Compound & Symmetry & Case & Theory & Remark & Result \\
\hline
AgCuIn$_2$Te$_4$ & I-42m & - & r2SCAN+D3(BJ) & doubtful: the gap is so narrow that the bands may be inverted & m$_e$* 0.04 m_e \\
AuCu$_4$ & I4/m & - & HSE06 hybrid DFT & - & formation energy -0.05 eV/atom \\
Ga$_2$Al$_3$P$_4$As & Imm2 & at a pressure of 8 GPa & PET-OMAD-S (machine-learned potential) & - & lowest zone-center optical phonon frequency (negative if imaginary) 63.20 cm⁻¹ \\
Ba$_2$ZnO$_2$Cl$_2$ & C2/m & - & r2SCAN meta-GGA & - & average volume per atom 23.3 Å3/atom \\
YScIn$_2$N$_4$ & P2/m & - & optB86b-vdW & doubtful: it includes the strain energy of another functional's geometry & formation energy -0.94 eV/atom \\
NbAs & P4/nmm & - & r2SCAN meta-GGA & - & lowest zone-center optical phonon frequency (negative if imaginary) 103.8 cm⁻¹ \\
Hg3Zn2Se2Te3 & Imm2 & - & r2SCAN meta-GGA & - & average volume per atom 30.0 Å3/atom \\
SnZr$_2$Se$_3$S$_3$ & P1 & - & rVV10 & - & bulk modulus B$_0$ 33 GPa \\
Mg$_2$ScSn & P4/mmm & - & HSE06 hybrid DFT & - & density of states within about 0.2 eV of the Fermi energy 0.292 states/eV per atom; Fermi velocity averaged over the Fermi surface 8.075 10⁵ m/s; Voigt–Reuss–Hill shear modulus 46.21 GPa; E$_{Hill}$ 110.5 GPa; C11 114.7 GPa; C12 49.00 GPa \\
NaLiCdO2 & C2/m & +0.75% biaxial strain in the (001) plane & evGW0@r2SCAN & - & calculated lowest direct band-gap energy E$_{dir}$ 2.753 eV \\
SnHfSi$_2$O$_8$ & C2/m & fixed SnGeSi$_2$O$_8$ cell & r2SCAN meta-GGA & - & calculated bandgap 4.35 eV \\
ZrTiPd & P4/mmm & - & SevenNet-l3i5 (machine-learned potential) & - & formation energy -0.48 eV/atom \\